Simulation summary

compound & space group & case & theory & remark & calculated energy gap [eV] \\
\hline
MgLi5Mn3Ni3 & Imm2, no. 44 & - & HSE06 & - & 0.00 \\
Nb6Cu7 & R-3m, no. 166 & using the Nb6Pt7 cell parameters & HSE06 & - & 0.00 \\
CdGeI4 & C2/m, no. 12 & 4 GPa & LDA & - & 1.50 \\
Cu2ZnZrSe4 & I-42m & - & LAK & - & 1.07 \\
TlSbF6 (thallium hexafluoroantimonate) & R-3m, no. 166 & initially R-3m & HSE06 & - & 5.97 \\
AgCuTeO4 & I-4, no. 82 & - & HSE06 & - & 0.00 \\
Na2OsCl6 & R-3, no. 148 & (0001)-plane biaxial strain: -0.5% & HSE12s & doubtful & 1.83 \\
TiMoCN & R3m & on the lattice of TiZrCN & LDA & - & 0.00 \\
Cs2NaInClF5 & I4mm, no. 107 & - & r²SCAN & - & 5.05 \\
C8H8OSe2 & P-1 & at 0.5 GPa & r2SCAN+D3(BJ) & - & 1.88 \\
Ta3Co4Ge2Si2 & Immm, no. 71 & - & HSE06 & - & 0.00 \\
MgPbSSe & P-6m2, no. 187 & ε_biax = +1.6% in the (0001) plane, all other strains zero & GW (G₀W₀@PBE) & - & 1.16 \\
CuMoFe2Pt4 & P4/mmm & - & r²SCAN & - & 0.00 \\
BiInO3 (bismuth indate) & Pna21, no. 33 & uniaxially strained by +0.8% along [010] & HSE06 & - & 4.18 \\
Ti3MoN4 & R-3m, no. 166 & (0001)-plane biaxial strain: +3% & rSCAN & - & 0.00 \\
VMoMnGe & F-43m & - & PBEsol+SOC & not the ground state; doubtful & 0.00 \\
Sr3GeO & Pnma, no. 62 & uniaxially strained by +2.4% along [010] & PBEsol0 & doubtful: the k-mesh, or the interpolation on it, may be too coarse & 1.35 \\
Re3HfS4Te4 & R3m, no. 160 & - & HSE06 & - & 0.00 \\
TaAlGe & I4mm, no. 107 & - & MS-B86bl & - & 0.00 \\
ordered Nb0.8Ta0.2C & I4/m, no. 87 & using the Hf4TaC5 cell parameters & r2SCAN+SOC & - & 0.00 \\
Mg2GeS4 & P-3m1, no. 164 & - & HSE06 & - & 2.85 \\
SrPbCu4O6 & C2/m, no. 12 & - & PBEsol & - & 0.00 \\
ZrGa2F8 & C2/m & on the lattice of TiGa2F8 & GW (G₀W₀@r2SCAN) & - & 7.28 \\
rhombohedral holmium oxyfluoride & - & - & r²SCAN & - & 2.65 \\